First-principles data

Within r2SCAN+U, orthorhombic CaVO3 (Pnma) is found to have a theoretical band-gap energy of 0.35 eV.

Th3NiPt2Al3 (P-62m) was studied in r2SCAN, where its cell volume per atom equals 20.9 Å3/atom.

SrEuBe2Si2 (P-3m1) was studied in r2SCAN, where its enthalpy of formation equals -0.39 eV/atom.

Ba2Ag9Al8 (R-3m) was studied in PBEsol, where its cell volume per atom equals 19.1 Å3/atom.

Li4SrBi2 (R-3m) was studied in r2SCAN+rVV10, where its enthalpy of formation equals -0.79 eV/atom.

Within r2SCAN+rVV10, MnNiSi (P4/nmm) is found to have an enthalpy of formation of -0.48 eV/atom.

NaAgTa2O6 (R-3) was studied in r2SCAN, where its shear modulus equals 23.3 GPa and its elastic modulus (E) equals 65 GPa.

Within the learned potential PET-MAD, at its own relaxed structure and not DFT's, La5Bi4I (P-3m1) is found to have a volume after relaxation with a machine learning potential of 38.18 Å3/atom, a formation energy from a machine learning potential at its own optimized geometries of -1.265 eV/atom and a MLIP energy above competing phases (MLIP-relaxed structures) of 81 meV/atom.

Within a learned potential, on a structure that the potential relaxed and DFT didn't, PtAl3 (I-4) is found to have a volume of the MLFF-optimized structure without DFT optimization of 15.92 Å3/atom, an energy of formation ΔE_f from a machine-learned interatomic potential at the geometry optimized with that potential rather than DFT of -0.634 eV/atom and a ML-potential decomposition energy (negative if stable, structure relaxed by the potential and not by DFT) of 79 meV/atom.

MoBeB (Pnma) was studied in r2SCAN, where its cell volume per atom equals 9.4 Å3/atom.

Within PBE, Hf3Au2 (P42/mnm) is found to have a mass density of 15.11 g cm⁻³, an energy relative to competing phases of 91 meV/atom, an atomization energy per atom of 5.46 eV/atom and a Fermi-level density of states of 1.10 per eV per atom.

Within r2SCAN+rVV10, TaNCl (Pmmn) is found to have a mass density of 7.37 g cm⁻³, an energy relative to competing phases of 70 meV/atom, an atomization energy per atom of 6.24 eV/atom and a Fermi-level density of states of 0.31 per eV per atom.